Crystal	Space group	System	experimental value	Functional	Remark	Result
amorphous In-Ga-Zn oxide (In:Ga:Zn = 1:2:1)	-	O atom (bonded to 3 Ga; 3.48 Å from the defect) at an O vacancy (charge +2; the missing O was bonded to 1 In, 1 Ga and 1 Zn; nearest metals Ga at 1.9 Å, Zn at 2.1 Å, In at 3.0 Å, In at 3.1 Å and In at 3.4 Å)	-	DFT (r2SCAN)	such values missed their lab check; a learned potential made the glass; the structure isn't a minimum in HSE06; includes a lasting rearrangement of the glass	nuclear quadrupole coupling constant C_Q of ¹⁷O 4.61 MHz; EFG asymmetry parameter η 0.25
hexagonal molybdenum monophosphide	P-6m2, #187	freestanding 1.13-nm-thick (11-20)-oriented thin film, 7-atomic-layer slab, ordered O adsorption on the top side at a coverage of 5.6 × 10¹⁴ atoms/cm², conduction along [0001] at 300 K	-	RPBE on rescaled r2SCAN geometries	not checked against measurements; functionals differ widely on its moments	ballistic conductance per unit width at E − E_F = -0.2 eV 7.60 G₀/nm; ballistic conductance per unit width at E − E_F = -0.1 eV 6.45 G₀/nm; ballistic conductance per unit width at E − E_F = +0.1 eV 7.56 G₀/nm; ballistic conductance per unit width at E − E_F = +0.2 eV 6.68 G₀/nm
fluorinated bixbyite In2O3(111), F areal density 3.4 × 10¹⁴ cm⁻²	-	ligand transfer F* + SiBr4 → Br* + SiFBr3, which hands Br to a top In atom (originally bonded to 3 O and 3 F), 1.78 nm² slab cell	-	HSE06-D3(BJ)//r2SCAN+rVV10	r2SCAN+rVV10 missed its lab check on barriers; a higher saddle may lie on the way; a lower path may exist; the barrier may be largely the molecule's release from another site; the reagent may bind far more strongly at the surface's O	activation energy E_a, referenced to the adsorbed state 1.18 eV; overall barrier including desorption (largest rise from any state to a later one) 1.18 eV
sapphire (aluminum(III) oxide)	-	aluminum-site molybdenum, charge -1, spin 1, about C3 symmetry, nucleus: Mo with 6 O at 2.10 to 2.12 Å, part of the defect and with the most spin	-	hybrid DFT (HSE06)	transition-metal guests' couplings missed their lab check; the orbital term is left out, and may be large	smallest-magnitude principal component of the molybdenum-95 hyperfine interaction 83.8 MHz; ⁹⁵Mo principal hyperfine coupling constant of intermediate magnitude 83.8 MHz; principal value of A(⁹⁵Mo) largest in magnitude 128 MHz; core contribution to the Fermi contact term of ⁹⁵Mo 15.4 MHz
FSG (SiOF) with 7 at.% F (modeled as Si36F8O68)	-	one Xe atom, at one cell's bottleneck, in a ring of 10 Si and 10 O atoms, centred 1.55 Å from the nearest atom of the undisturbed glass, closest contact Xe to F 2.80 Å	-	rev-vdW-DF2 on r2SCAN+rVV10 geometries	not checked against measurements; the glass is a bond-switching model	E_a for permeation (highest transition state on the easiest route through the glass vs. the free gas) 2.17 eV; activation energy for diffusion, from the most stable site to the top of the easiest path through the glass 2.39 eV
(101) face of alpha-cristobalite SiO2 carrying 4.9 hydroxyls per square nanometre as single silanols	-	C atom (in C6H15O6Si; bonded to 2 H, O and C; one of 2 alike) of the adsorbed product of the step O-Si(OEt)3* + O3 → O-Si(OEt)2(OCHMe-OOOH)* (earlier: Si(OEt)4 binds at O-H and loses OEt as EtOH), adsorbate coverage of 0.61 per nm²	-	r2SCAN+rVV10	the product may have lower forms	carbon–hydrogen bond length 1.09 Å; carbon–oxygen bond length 1.45 Å; d_C-C 1.51 Å; z coordinate relative to the highest non-hydrogen atom of the slab without adsorbate 1.9 Å
bare Ir(111)	-	F atom (bonded to Ir of the surface) of reacted SF4 (split into F3S (on Ir) and F (on Ir)), coverage 0.98 per nm²	-	RPBE ΔSCF on r2SCAN+rVV10 geometries	not checked against measurements; other products may be lower	ΔE_B(F 1s) + Φ(adsorbate-free surface), relative to the average over 4 F bonded to S in gaseous SF4 -6.53 eV
orthorhombic disilicon dinitride oxide	Cmc21, #36	silicon-site scandium, charge 0, spin 1/2, about C1 symmetry, nucleus: Si with 1 O at 1.62 Å and 3 N at 1.71 to 1.75 Å, 1.75 Å from the atom with the most spin	-	hybrid DFT (HSE06)	-	site spin magnetisation (Voronoi-cell integration) 0.001 electrons; N_s↑ − N_s↓ in the atom's PAW sphere -0.003 electrons; p-orbital spin population in the atom's PAW sphere -0.008 electrons; atomic d spin population ρ_d (PAW sphere) 0.005 electrons
cubic carbon	Fd-3m, #227	beryllium at a substitutional site, charge -1, spin 1/2, about C3v symmetry, nucleus: C with 3 C at 1.50 Å and 1 Be at 1.79 Å, with the most spin	-	hybrid DFT (HSE06)	-	¹³C hyperfine tensor eigenvalue with the smallest absolute value 64.0 MHz; A(¹³C) principal value (second largest in magnitude) 64.0 MHz; largest-magnitude principal value of the ¹³C hyperfine tensor 220 MHz; core-polarization contribution to the ¹³C isotropic hyperfine coupling constant -59.1 MHz
reaction WO2Cl2(g) + 2 H2(g) + 2/3 NH3(g) → W(s) + 1/3 N2(g) + 2 HCl(g) + 2 H2O(g)	-	-	-	RPBE//rev-vdW-DF2	this method missed its lab check, putting depositions too far uphill	reaction energy (electronic) 1.53 eV; reaction free energy at 200 °C with each gas at 1 bar 1.18 eV; reaction free energy at 300 °C with each gas at 1 bar 1.07 eV; reaction free energy at 400 °C with each gas at 1 bar 0.97 eV
amorphous In-Ga-O with In:Ga = 2:1	-	O atom (bonded to 4 In; 3.49 Å from the defect) at interstitial H (charge -1; as a hydroxyl; nearest metals In at 2.8 Å, In at 2.9 Å, Ga at 2.9 Å, In at 3.0 Å and In at 3.1 Å)	-	LAK on r2SCAN geometries	such values missed their lab check; a learned potential made the glass; metals trap two of the electrons, and in HSE06 such forms are almost never as stable as charge +1; includes a lasting rearrangement of the glass; the sign means little, as η is near 1	nuclear quadrupole coupling constant C_Q of ¹⁷O 1.60 MHz
Sn_Ge-doped rutile-type GeO2 (P42/mnm) at 2.08% Ge-site occupancy (7.5×10^20 cm^-3)	-	without spin-orbit coupling, periodic arrangement of neutral dopant atoms, undoped bulk r2SCAN cell dimensions	-	DFT (r2SCAN)	not checked against measurements	VBM shift upon doping, with host-core alignment -0.007 eV; unfolded weight at the valence band edge E_v 99 %; Sn character of the VBM 0.0 %; shift of the conduction band minimum on doping, referenced to the host atomic cores 0.042 eV; spectral weight P_Km(k) of the conduction band edge state 99 %; projection of the CBM state onto Sn 1.0 %
rutile germanium(IV) oxide	P42/mnm, #136	germanium-site osmium, M_tot = 0 μ_B at q = +2, M_tot = 1 μ_B at q = +1	-	HSE06 + one-dimensional multiphonon theory	other routes probably dominate; such values missed their lab check badly, and real capture can be far faster	direct multiphonon hole capture cross-section at room temperature, charge state +1 4.1e-23 cm²; direct multiphonon hole capture cross-section at 150 K, charge state +1 6.7e-24 cm²; direct multiphonon hole capture cross-section at 450 K, charge state +1 8.8e-23 cm²; C_p (300 K, direct multiphonon capture, defect charge q = +1 before capture) 4.2e-16 cm³/s; thermal activation energy of σ_p near 300 K, hole capture by the defect in charge state +1 0.06 eV
otherwise clean GaAs(001)-β2(2×4) surface	-	reaction PH3(g) + CH3* → PH2* + CH4(g) (exchange with a surface group; the molecule's H atom bonds to the surface group's C atom, and the rest of the molecule stays on the surface) at a surface Ga atom at the trench's edge, H bonded to a neighbouring As, A = 2.55 nm² per cell	-	rev-vdW-DF2//r2SCAN+rVV10	not checked against measurements	reaction energy from separated reactants to separated products -0.25 eV; energy of reaction from isolated reactants to isolated products, at the best site identified -0.73 eV; reaction energy from separated reactants to adsorbed products, before desorption -0.42 eV; energy cost of desorbing the gaseous product from the surface 0.17 eV
hexagonal tungsten monocarbide	P-6m2, #187	vacancy-mediated iron diffusion, C-site substitutional–vacancy pair, vacancy also on the C site	-	RPBE on r2SCAN geometries	not checked against measurements	vacancy–solute binding energy, positive for attraction 1.55 eV
freestanding (101)-oriented tetragonal Hf0.5Zr0.5O2 (P42/nmc) thin film with a thickness of 5 cation layers	-	indexed with a 3.6 × 3.6 × 5.2 Å unit cell, Hf and Zr alternating plane by plane, on every face 1 × (3 O substituted by 2 N) per 45 Å² cell	-	r2SCAN+rVV10	not checked against measurements; it may have no barrier to the lower form; only metastable; the k-mesh can miss a band edge	electron affinity (E_vac − bulk E_C), higher-E_vac face 2.63 eV; E_vac − E_CBM(bulk) at the face with the lower vacuum level 2.28 eV
clean (-111)-oriented monoclinic ZrO2 surface	-	N atom (bonded to N and C, and to Zr of the surface) of intact adsorbed benzotriazole, adsorbate coverage of 0.75 per nm²	-	r2SCAN ΔSCF on r2SCAN+rVV10 geometries	its lab check passed, but had no case like this; less sure, as electrons probably drifted into a level that the hole pulls down	N 1s core-level binding energy (CLBE, from the surface's pre-adsorption vacuum level, aligned to one measured peak) 405.84 eV
amorphous Ga-Zn-O with Ga:Zn = 1:5	-	O atom (bonded to 4 Zn; 2.99 Å from the defect) at an O vacancy holding two H (charge +2; as one H on metal and a hydroxyl; the missing O was bonded to 4 Zn; nearest metals Zn at 1.9 Å, Zn at 2.0 Å, Zn at 2.4 Å, Zn at 2.7 Å and Zn at 3.5 Å)	-	LAK on r2SCAN geometries	such values missed their lab check; a learned potential made the glass	nuclear quadrupole coupling constant C_Q of ¹⁷O -1.90 MHz
monoclinic gallium sesquioxide	-	defect pair of the hydrogen interstitial and gallium-site lithium, charge +1, spin 1, on the Ga site with 4 O at a mean 1.84 Å, about Cs symmetry, nucleus: O with 3 Ga at 1.85 to 2.01 Å, 2.44 Å from the atom with the most spin, mean of 2 alike	-	hybrid DFT (HSE06)	-	p-orbital spin population in the atom's PAW sphere 0.142 electrons
Ti5Si3	P63/mcm	S migration by the interstitial mechanism, in the fastest direction, along [001], under 1 bar of S2, as if the solution stayed dilute and no compound formed	-	r2SCAN+rVV10 + harmonic transition-state theory on rescaled r2SCAN geometries and vibrations	not checked against measurements; a lower path may have been missed; beyond the dilute limit, so only a formal value	log10 permeability in atoms/(m·s) at 100 °C 23.4; log10 permeability in atoms/(m·s) at 400 °C 20.3; log10 permeability in atoms/(m·s) at 800 °C 19.0
4H-SiC	P63mc	Cr on C's site, 4H polytype, quasi-cubic (k) C site, charge +1, 3 unpaired electrons, Cr relaxed off the site, like an interstitial beside a vacancy	-	PBEsol (partly with r2SCAN force constants) + T-matrix	not checked against measurements; the defect's scattering is probably a little low; a charged defect's resonance can depend on the cell's size; leaves out scattering by the defect's spin or reorientation; from a small supercell, whose images affect the defect strongly	lowest resonant phonon-scattering frequency, sharp or broad, from the scattering phase shifts 3.7 THz
a bilayer of HfSSe (Se-Hf-S from the bottom) on HfSe2 in AbC AcB stacking	-	sites lettered from the bottom, anions in capitals, strained to a common lattice	-	r2SCAN+rVV10	not checked against measurements	valence-band maximum (VBM) at Γ vs. vacuum above the slab -5.693 eV; wavefunction weight on layer 1 from the bottom at the valence band edge E_v 99 %; wavefunction weight on layer 2 from the bottom at the valence band edge E_v 1 %; CB edge position (M point) vs. top vacuum level -4.927 eV; layer 1 contribution to the CBM (layers counted from the bottom) 0.00 %; layer 2 contribution to the CBM (layers counted from the bottom) 100 %
N on O's site with added F near the interface of amorphous SiO2 on amorphous InGaZnO4	-	1.3 Å into the amorphous InGaZnO4 from interface 1	-	hybrid DFT (HSE06)	one site in one model; its depth differs with its charge; this method missed its lab check	isotropic part of the 14N hyperfine tensor at the atom with the largest spin, charge state +2 20.4 MHz
the gas-phase dissociative electron attachment e⁻ + RhCp(vtms) → Rh(vtms) + Cp⁻	-	vtms: vinyltrimethylsilane	-	ωB97M-V//ωB97X-D3(BJ)	not checked against measurements	reaction threshold energy from thermochemistry at 0 K 1.70 eV
Fe-substituted GaN in the zinc blende structure, with a Fe cation site fraction of 4.17%	-	fully relaxed, single Ga46Fe2N48 SQS	-	DFT (PBEsol)	not checked against measurements	unit-cell edge length a 4.499 Å
a single Hf adatom at a B step (with a triangular microfacet) of Al(111)	-	-	-	transition-state theory on r2SCAN+rVV10	this method missed its lab check on barriers; the adatom is metastable, as it's lower once it enters or rearranges the surface	Γ_hop per path for step descent at 25 °C 4.4e-06 s⁻¹; Γ_hop per path for step descent at 100 °C 0.015 s⁻¹; Γ_hop per path for step descent at 250 °C 160 s⁻¹; Γ_hop per path for step descent at 400 °C 27000 s⁻¹
zinc-blende aluminium arsenide	-	defect pair of the hydrogen interstitial and arsenic-site carbon, charge -2, C2v symmetry, local vibrational mode: the 2nd highest of 14	-	RPBE at r2SCAN's lattice	-	harmonic wavenumber for a supercell of 64 lattice sites with single-k-point sampling 1142 cm⁻¹
amorphous InGaZnO_x (In/Ga/Zn molar ratio 3/2/1)	-	O atom (bonded to 4 In; 3.24 Å from the defect) at interstitial H (charge +1; as a hydroxyl; nearest metals Ga at 2.4 Å, Ga at 2.6 Å, Ga at 2.6 Å, In at 2.6 Å and In at 2.9 Å)	-	DFT (r2SCAN)	not checked against measurements; a learned potential made the glass; without the cell's charged background, about 0.2 eV higher per unit of positive charge; with the core hole its sign may differ	initial-state O 1s core-level shift (CLS) from the mean O binding energy in the defect-free film -0.12 eV; initial-state oxygen 1s core-electron binding energy minus that of the same atom without the defect 0.13 eV
orthorhombic platinum monosilicide(1 0 1) surface	Pnma, #62	MnP structure type, b < a < c setting, 16.3 Å thick slab, 1×1 relaxation cell, cut across an interplanar spacing of 0.78 Å, both faces Si-terminated	PtSi (Pnma): work function = 4.97 eV	DFT (r2SCAN)	in r2SCAN the structure is unstable, or nearly so, even before it's strained	E_vac − E_F 5.07 eV
PtAl2	Fm-3m	fluorite-type structure, in biaxial tension in (111), equal strains in the plane, free along its normal	-	DFT (r2SCAN)	past the first instability in r2SCAN	strain energy at 20% biaxial strain 702.3 meV/atom; strain energy at 22% biaxial strain 812.2 meV/atom
aqueous cleavage of the Si-O bond of Si(OSiH3)2(CH3)-OSiH3 (a cluster model of a low-k organosilicate) by water (helped by acetic acid)	-	explicit solvation by 3 further H2O, 1 mol dm⁻³ etchant, by an associative mechanism	-	PBE0-D3(BJ)/SMD//B3LYP-D4	this method missed its lab check; the change with temperature is unreliable	log10 of the Eyring rate constant per bond (s⁻¹) at 80 °C and 1 M etchant -2.3
MeCp-precovered Rh(111) (1.9 ligands/nm²) with adsorbed NH2	-	slab cell with a surface area of 1.57 nm²	-	RPBE//rev-vdW-DF2	the same calculation in rev-vdW-DF2 missed its lab check on clean surfaces; the clean surface's cell may differ in width	adsorption energy difference from the bare surface (positive if weaker) 0.14 eV